compound, symmetry, system, functional, substitution energy [eV]
ordered TaW0.5Mo0.5Se4, P3m1, "S substitutional on Se (SSe) (site 1 of 8), on 1 of 24 sublattice sites", rVV10, -0.69